Calculated properties

r²SCAN predicts that Hg on the Cd site (HgCd) (site 5 of 6) in Cd2SSe (Pmm2, No. 25) (1 out of 16) has a substitution energy E_sub of 1.12 eV.
PET-OMat-S (machine-learned potential) predicts that Cu substituting for Pb in La2PbTiO6 (R3) (1 in 4) has a substitution energy E_sub of 0.86 eV.
SevenNet-l3i5+D3(BJ) (machine-learned potential) gives Bi on the P site (BiP) in CdGeP2 chalcopyrite (1 out of 16) a substitution energy E_sub of 1.01 eV.
r²SCAN gives Cd on the Pd site (CdPd) in Rh7Pd (Fm-3m, No. 225) (1 out of 4) a substitution energy E_sub of 0.12 eV.
GGA-PBEsol predicts that P on the Sb site (PSb) in a sheet of SbBO3 (1 out of 6) has a substitution energy E_sub of -0.31 eV.
r²SCAN+SOC predicts that Ge on the Al site (GeAl) (next to 6 Al, 2 Nb, 2 Ti and 2 W) in TiNbWAl5 (P4/mmm, No. 123) (1 out of 20) has a substitution energy E_sub of 0.70 eV.
HSE predicts that In on the Si site (InSi) (4-fold site) in Zr2NiSi2 (C2/m, No. 12) (1 out of 12) has a substitution energy E_sub of 2.01 eV.
BLYP+D3 gives Sb on the Te site (SbTe) in RbAuTe (P63/mmc, No. 194) (1 out of 8) (remark: doubtful: it includes the strain energy of another functional's geometry) a substitution energy E_sub of 1.07 eV.
r²SCAN gives Nb substituting for V in Sr2V2O7 (C2/m) (1 in 6) (remark: doubtful: two programs disagree under PBEsol) a substitution energy E_sub of -0.50 eV.
GGA-PBEsol gives Zr on the Hf site (ZrHf) (site 1 of 3) in HfTaC2 (P3m1, No. 156) (1 out of 9) (remark: doubtful) a substitution energy E_sub of 0.24 eV.
r²SCAN predicts that Zr on the Hf site (ZrHf) (site 1 of 3) in Hf5RuZn4 (P4/mmm, No. 123) (1 out of 20) has a substitution energy E_sub of -0.19 eV.
LDA predicts that Ga on the Hg site (GaHg) (site 2 of 2) in CdHg3Te4 (P-4m2, No. 115) (1 out of 12) has a substitution energy E_sub of 0.21 eV.
GGA-PBEsol predicts that As on the P site (AsP) in Ti4CP2N (P-3m1, No. 164) (1 out of 8) has a substitution energy E_sub of 0.62 eV.
HSE predicts that Zr on the In site (ZrIn) in Zn2InPN4 (Pmn21, No. 31) (1 out of 4) (remark: doubtful: it includes the strain energy of another functional's geometry) has a substitution energy E_sub of -1.80 eV.
GGA-PBEsol predicts that Sn substituting for Al (site 2 of 4) in BaCa3Al8 (Cm) (1 in 24) has a substitution energy E_sub of -0.35 eV.
vdW-DF2 gives Sn on the Ge site (SnGe) in CuInGeO4 (Cc, No. 9) (1 out of 4) (remark: doubtful: it includes the strain energy of another functional's geometry) a substitution energy E_sub of 0.65 eV.